1. orthorhombic YCoH4 [Cmcm]: HSE06 computed minimum direct band gap 1.60 eV
2. monoclinic C5H6FN3O3 [P21/m]: HSE06 computed minimum direct band gap 4.56 eV, computed electronic band gap Eg with SOC included 4.42 eV
3. tetragonal CuIn3P2Te2 [P-4m2]: HSE06 computed minimum direct band gap 0.81 eV, computed electronic band gap Eg with SOC included 0.64 eV, computed lowest direct bandgap including spin-orbit interaction 0.64 eV
4. triclinic C9H6EuN3O7 [P-1]: HSE06 computed minimum direct band gap 1.94 eV
5. cubic Cs2CaSnCl6 [Fm-3m]: HSE06 computed minimum direct band gap 4.46 eV, computed electronic band gap Eg with SOC included 4.36 eV, computed lowest direct bandgap including spin-orbit interaction 4.36 eV
6. Li2VI4 [Cmmm]: HSE06 computed minimum direct band gap 3.92 eV, computed electronic band gap Eg with SOC included 3.79 eV
7. triclinic C12H9Cl3INO [P-1]: HSE06 computed minimum direct band gap 4.18 eV, computed electronic band gap Eg with SOC included 4.11 eV, computed lowest direct bandgap including spin-orbit interaction 4.15 eV
8. cubic Cs3SbS3 [P213]: HSE06 computed minimum direct band gap 3.60 eV, computed electronic band gap Eg with SOC included 3.49 eV, computed lowest direct bandgap including spin-orbit interaction 3.56 eV
9. KFeP2O7 [P21/c]: r2SCAN+U computed minimum direct band gap 2.88 eV
10. rhombohedral SrWF6 [R-3]: HSE06 computed minimum direct band gap 2.17 eV
11. RbAg3Cd4F12 [Im-3]: HSE06 computed minimum direct band gap 3.04 eV, computed electronic band gap Eg with SOC included 3.00 eV
12. trigonal Ba3SrRe2N6 [P-3m1]: HSE06 computed minimum direct band gap 3.08 eV, computed electronic band gap Eg with SOC included 3.02 eV, computed lowest direct bandgap including spin-orbit interaction 3.02 eV
13. monoclinic K2V2O5 [C2/m]: HSE06 computed minimum direct band gap 3.38 eV
14. cubic SrCaZnSn [F-43m]: HSE06 computed minimum direct band gap 0.35 eV, computed electronic band gap Eg with SOC included 0.19 eV, computed lowest direct bandgap including spin-orbit interaction 0.30 eV
15. orthorhombic rubidium monofluorophosphate [Pnma]: HSE06 computed minimum direct band gap 6.24 eV, computed electronic band gap Eg with SOC included 6.24 eV
16. rhombohedral BaRh(BO3)2 [R-3]: HSE06 computed minimum direct band gap 1.74 eV